When the reaction ZnCl2* + THF(g) → ZnCl2(THF)* at a top Zn atom (originally bonded to 3 O) on clean wurtzite ZnO(101̄0) surface (surface area of 1.34 nm² per cell) is calculated with r2SCAN+rVV10 (remark: not checked against measurements; a state may be metastable), the ligand uptake energy (negative = exothermic) is -1.01 eV. We ran rev-vdW-DF2//r2SCAN+rVV10 on the reaction Hf* + F* + Al(CH3)3(g) → Hf(CH3)* + AlF(CH3)2(g) at a top Hf atom (originally bonded to already come out onto the surface, 6.3 Å from its site, and has 6 F) on HfO₂(1̄11) (monoclinic, fluorinated surface, 18.3 F/nm²) (restructured surface, 1.31 nm² supercell) (remark: not checked against measurements; the surface has many rebuilt forms, and lower ones may exist; the surface is metastable, as it has a lower form) and found that its ligand uptake energy (negative = exothermic) is 0.22 eV. When the reaction Rh(hfac)* + Hhfac(g) → Rh(hfac)2* + 0.5 H2(g) at the added Rh atom (originally bonded to 3 Rh) on Rh(111) with an adatom (surface area of 1.55 nm² per cell) is calculated with rev-vdW-DF2//r2SCAN+rVV10 (remark: not checked against measurements; crowded by its periodic images; its electronic state is in doubt; r2SCAN+rVV10's magnetism here may be an artefact), the ligand uptake energy (negative = exothermic) is -2.34 eV. When the reaction Al* + F* + Al(CH3)3(g) → Al(CH3)* + AlF(CH3)2(g) at a top Al atom (originally bonded to 5 F) on (011̄2) surface of α-AlF₃ at its pentacoordinate site (surface area of 1.92 nm² per cell) is calculated with HSE06-D3(BJ)//r2SCAN+rVV10 (remark: not checked against measurements; a state may be metastable), the ligand uptake energy (negative = exothermic) is 0.72 eV. When the reaction Hf(acac)* + F* + Sn(acac)2(g) → Hf(acac)2* + SnF(acac)(g) at a top Hf atom (originally bonded to 6 F) on amorphous HfF4 (1.39 nm² cell) is calculated with rev-vdW-DF2//r2SCAN+rVV10 (remark: not checked against measurements; a state may be metastable; one site of one small amorphous model), the ligand uptake energy (negative = exothermic) is -0.34 eV. We ran r2SCAN+rVV10 on the reaction In* + CF3COOH(g) → In(CF3COO)* + H* (on O) at a top In atom (originally bonded to 5 O) on bare bixbyite-type In₂O₃(111) (surface area of 1.78 nm² per cell) (remark: not checked against measurements; a state may be metastable) and found that its ligand uptake energy (negative = exothermic) is -2.49 eV. We ran rev-vdW-DF2//r2SCAN+rVV10 on the reaction Zr* + F* + Ga(NMe2)3(g) → Zr(NMe2)* + GaF(NMe2)2(g) at the added Zr atom (originally bonded to 6 F) on β-ZrF4(100) with one added ZrF4 unit (1.54 nm² cell) (remark: not checked against measurements) and found that its ligand uptake energy (negative = exothermic) is 0.04 eV. We ran RPBE//r2SCAN+rVV10 on the reaction Li* + F* + Sn(acac)2(g) → Li(acac)* + SnF(acac)(g) at a top Li atom (originally bonded to 5 F) on LiF (100) surface (surface area of 1.18 nm² per cell) (remark: not checked against measurements) and found that its ligand uptake energy (negative = exothermic) is 0.82 eV. We ran RPBE//r2SCAN+rVV10 on the reaction AlH2* + F* + H2(g) → AlH3* + HF(g) at a top Al atom (originally bonded to 4 F and 2 O) on AlOF in amorphous form (restructured surface, 1.39 nm² supercell) (remark: not checked against measurements; a state may be metastable; one site of one small amorphous model) and found that its ligand uptake energy (negative = exothermic) is 2.85 eV. We ran r2SCAN+rVV10 on the reaction InH2* + F* + H2(g) → InH3* + HF(g) at a top In atom (originally bonded to 6 F) on InF3(01-12) (1.17 nm² cell) (remark: not checked against measurements; a state may be metastable) and found that its ligand uptake energy (negative = exothermic) is 1.17 eV. We ran rev-vdW-DF2//r2SCAN+rVV10 on the reaction GaI2* + F* + SiI4(g) → GaI3* + SiFI3(g) at a top Ga atom (originally bonded to 5 F) on 5-fold site on the GaF₃(011̄2) surface (surface area of 2.01 nm² per cell) (remark: not checked against measurements; a state may be metastable) and found that its ligand uptake energy (negative = exothermic) is -0.12 eV. When the reaction Ga(hfac)* + Hhfac(g) → Ga(hfac)2* + H* (on O) at a top Ga atom (originally bonded to 3 O) on bare β-Ga2O3(010) (1.37 nm² cell) is calculated with rev-vdW-DF2//r2SCAN+rVV10 (remark: not checked against measurements; a state may be metastable; crowded by its periodic images; the surface is metastable, as it has a lower form), the ligand uptake energy (negative = exothermic) is -2.35 eV. We ran rev-vdW-DF2//r2SCAN+rVV10 on the reaction Zn(CH3CN)* + CH3CN(g) → Zn(CH3CN)2* at a top Zn atom (originally bonded to 4 Cl) on δ-ZnCl2(100) (1.82 nm² cell) (remark: not checked against measurements; a state may be metastable) and found that its ligand uptake energy (negative = exothermic) is -0.36 eV. When the reaction HfBr2* + F* + SiBr4(g) → HfBr3* + SiFBr3(g) at a top Hf atom (originally bonded to already come out onto the surface, 6.3 Å from its site, and has 6 F) on HfO₂(1̄11) (monoclinic, fluorinated surface, 18.3 F/nm²) (restructured surface, 1.31 nm² supercell) is calculated with r2SCAN+rVV10 (remark: not checked against measurements; the surface has many rebuilt forms, and lower ones may exist; the surface is metastable, as it has a lower form), the ligand uptake energy (negative = exothermic) is -0.27 eV. We ran HSE06-D3(BJ)//r2SCAN+rVV10 on the reaction LaCl2* + F* + SiCl4(g) → LaCl3* + SiFCl3(g) at a top La atom (originally bonded to 9 F) on LaF₃ (0001) surface (surface area of 1.33 nm² per cell) (remark: not checked against measurements) and found that its ligand uptake energy (negative = exothermic) is -0.70 eV. We ran ωB97M-V//r2SCAN+rVV10 on the reaction Hf* + F* + Hhfac(g) → Hf(hfac)* + HF(g) at a top Hf atom (originally bonded to 6 F) on HfOF₂ in amorphous form (surface area of 1.39 nm² per cell) (remark: not checked against measurements; a state may be metastable; one site of one small amorphous model) and found that its ligand uptake energy (negative = exothermic) is -0.39 eV. We ran r2SCAN+rVV10 on the reaction Si* + F* + SiCl4(g) → SiCl* + SiFCl3(g) at a top Si atom (originally bonded to 3 N and 1 F) on β-Si₃N₄(0001) with F and NH coverages of 6.0 and 6.0 nm⁻², respectively (surface area of 1.50 nm² per cell) (remark: not checked against measurements) and found that its ligand uptake energy (negative = exothermic) is 0.12 eV. We ran r2SCAN+rVV10 on the reaction Ca* + F* + Al(CH3)3(g) → Ca(CH3)* + AlF(CH3)2(g) at a top Ca atom (originally bonded to 7 F) on CaF₂ (111) surface (surface area of 1.52 nm² per cell) (remark: not checked against measurements) and found that its ligand uptake energy (negative = exothermic) is 1.04 eV. When the reaction Si* + F* + Hhfac(g) → Si(hfac)* + HF(g) at a top Si atom (originally bonded to 3 O and 1 F) on SiO₂(101) (α-cristobalite) with 4.9 F nm⁻² (surface area of 1.63 nm² per cell) is calculated with HSE06-D3(BJ)//r2SCAN+rVV10 (remark: not checked against measurements), the ligand uptake energy (negative = exothermic) is 0.62 eV. We ran r2SCAN+rVV10 on the reaction Y* + HCOOH(g) → Y(HCOO)* + H* (on O) at a top Y atom (originally bonded to 5 O) on bare bixbyite-type Y₂O₃(111) (surface area of 1.94 nm² per cell) (remark: not checked against measurements; a state may be metastable) and found that its ligand uptake energy (negative = exothermic) is -2.78 eV. When the reaction Ni* + PMe3(g) → Ni(PMe3)* at a top Ni atom (originally bonded to 5 Cl) on NiCl₂ (101̄4) surface (surface area of 1.44 nm² per cell) is calculated with r2SCAN+rVV10 (remark: not checked against measurements), the ligand uptake energy (negative = exothermic) is -1.64 eV. We ran RPBE//r2SCAN+rVV10 on the reaction Zn* + F* + Hacac(g) → Zn(acac)* + HF(g) at the added Zn atom (originally bonded to 5 F) on ZnF2(110) with one added ZnF2 unit (1.65 nm² cell) (remark: not checked against measurements) and found that its ligand uptake energy (negative = exothermic) is -0.33 eV. When the reaction Mo(HCOO)2* + HCOOH(g) → Mo(HCOO)3* + 0.5 H2(g) at the added Mo atom (originally bonded to 4 Mo) on Mo(110) with an adatom (surface area of 1.75 nm² per cell) is calculated with r2SCAN+rVV10 (remark: not checked against measurements; a state may be metastable), the ligand uptake energy (negative = exothermic) is -1.82 eV. When the reaction Y* + F* + HCl(g) → YCl* + HF(g) at a top Y atom (originally bonded to 8 F) on YF3(010) (1.66 nm² cell) is calculated with RPBE//r2SCAN+rVV10 (remark: not checked against measurements), the ligand uptake energy (negative = exothermic) is 0.30 eV.